First-principles data

We ran r²SCAN-D4/SMD//B3LYP-D4 on rupture of the Ga–P bond of Ga(OH)₂(H₂O)-PH₂ (a molecular model of GaP) on attack by acetic acid in water (3 additional explicit water molecules, 1 M etchant, pathway in which the metal first binds the incoming group) (remark: this method missed its lab check; the change with temperature is unreliable; the metal has fewer neighbors than in many solids, so may react far more easily than its film; the metal may hold too few waters; ωB97M-V's barriers on metals are below measured ones) and found that its log10 k (Eyring, per bond, k in s⁻¹, 80 °C, 1 M etchant) is 4.4.

When B on Al's site next to Ge on Al's site in wurtzite AlN (space group P63mc) (in its lowest form at each charge) is calculated with HSE06 hybrid DFT (remark: not checked against measurements), the change in defect formation energy at -1.5% volumetric strain under hydrostatic deformation, charge state +1, Fermi level at the VBM is -195 meV, the change in defect formation energy at +1.5% volumetric strain under hydrostatic deformation, charge state +1, Fermi level at the VBM is 190 meV, the formation enthalpy change of the defect in charge state +1 with -2% equibiaxial strain in the (001) plane, Fermi energy at the valence-band edge is -595 meV, the formation enthalpy change of the defect in charge state +1 with +2% equibiaxial strain in the (001) plane, Fermi energy at the valence-band edge is 571 meV, the change in defect formation energy at -1% strain under uniaxial stress along [100] for charge state +1, most favorable orientation, Fermi level at the VBM is -116 meV and the change in defect formation energy at +1% strain under uniaxial stress along [100] for charge state +1, most favorable orientation, Fermi level at the VBM is 101 meV.

When benzaldehyde adsorbed on non-crystalline SiO₂ with 4.1 surface OH groups per square nanometer (1.45 nm² slab cell, gas phase at 10 Pa) is calculated with transition-state theory on rev-vdW-DF2//r²SCAN+rVV10 (remark: not checked against measurements; one patch of a glass that a learned potential made; the slab has a lower form), the log₁₀ of the equilibrium fractional surface coverage of the undissociated molecule at 250 °C, reactions excluded is -3.0.

When the gas-phase dissociative ionization e⁻ + SH(NMe2) → SH + NMe2⁺ + 2 e⁻ is calculated with PBE0-D3(BJ)//ωB97X-D3(BJ) (remark: not checked against measurements; a ground state's spin is unsure; the ion is taken intact, though it has a lower isomer), the thermodynamic threshold (T = 0 K) is 11.12 eV.

We ran r²SCAN-D4//ωB97X-D3(BJ) on the gas-phase dissociative ionization e⁻ + SiH2Et2 → SiH2Et + C2H5⁺ + 2 e⁻ (remark: not checked against measurements) and found that its thermodynamic threshold (T = 0 K) is 11.58 eV.

When the Si-terminated TiSi(210) slab with TiCl₂ adsorbed (bulk axes b < c < a) is calculated with r²SCAN+rVV10//rev-vdW-DF2 (remark: the same calculation in rev-vdW-DF2 missed its lab check), the formation energy E_f with respect to solid titanium and gaseous HCl and H₂ is -4.18 eV.

When tailed-C7 adsorbed on Mo(110) (tailed-C7: a ring of six bare carbon atoms with a seventh on it) is calculated with rev-vdW-DF2, the net charge of the adsorbed species by Bader analysis is -3.32 e, the work function shift on adsorption at 1 adsorbate per 1.12 nm² is 0.11 eV and the upper end of the adsorbate's harmonic vibrational spectrum is 1144 cm⁻¹.

We ran r²SCAN + a Boltzmann size-effect model on LuPd₂Si₂ (space group I4/mmm) ((110) surface orientation, [11̄1] transport direction, no grain boundaries, purely diffuse surface scattering) (remark: not checked against measurements; its bulk resistivity comes from a calculation that missed its lab check) and found that its ρ(295 K) of a square wire, w = h = 5 nm is 28.5 μΩ cm, its ρ(295 K) of a square wire, w = h = 10 nm is 20.3 μΩ cm and its ρ(295 K) of a square wire, w = h = 20 nm is 16.3 μΩ cm.

We ran ωB97M(2) with measured sublimation enthalpies and rev-vdW-DF2's formation energy of the solid on the reaction Ni(acac)2(g) + Si2H6(g) → NiSi2(s) + 2 CH3C(O)CHCCH2(g) + 2 H2(g) + 2 H2O(g) (acac: acetylacetonate) (remark: the same calculation in ωB97M-V missed its lab check) and found that its ΔH_rxn(298 K) is 2.06 eV.

When a Ti atom (in Cl2Ti; bonded to 2 Cl, and to 2 O of the surface) of the adsorbed product of the step O-H* + O-TiCl3* → (O)2TiCl2* + HCl (earlier: TiCl4 binds at O-H and loses Cl as HCl) on (001)-oriented anatase TiO₂ after surface hydroxylation (4.7 × 10¹⁴ terminal OH groups/cm²) (coverage 0.78 × 10¹⁴ cm⁻²) is calculated with HSE06 ΔSCF on r²SCAN+rVV10 geometries (remark: not checked against measurements; the real surface's full reconstruction is left out; the product may have lower forms; less sure for a transition metal in a compound), the Ti 2p3/2 BE shift from Ti with 4 bonded Cl neighbors in TiCl₄ vapor is -1.69 eV.

When Sb substituting for Al in α-Al₂O₃ (space group R3̄c) (charge -1, spin 1/2, about C3 symmetry, nucleus: O with 3 Al at 1.81 to 1.92 Å and 1 Sb at 2.08 Å, 2.08 Å from the atom with the most spin, mean of 3 alike) is calculated with r²SCAN on HSE06 geometries (remark: in a test radical the isotropic part was over 25% off the all-electron value), the isotropic part of the ¹⁷O hyperfine tensor is 4.13 MHz and the ¹⁷O anisotropic hfi parameter (A∥ − a)/2 is -3.91 MHz.

We ran r²SCAN+rVV10 on the reaction Si-H* + SiCl4 → Si-SiCl3* + HCl (ligand exchange on a hydrogen-ended surface) on Si(111) with all top-layer Si atoms singly H-terminated (A_cell = 1.15 nm²) and found that its change in outward dipole moment per cell from the initial surface to the transition state is -0.30 e Å, its Hirshfeld partial charge of the reacting H at the TS is -0.04 e, its Hirshfeld partial charge of the reacting Cl at the TS is -0.17 e and its net change over the step in the simulation cell's out-of-plane dipole (positive outwards, initial surface to final surface, any gas-phase product removed) is -0.19 e Å.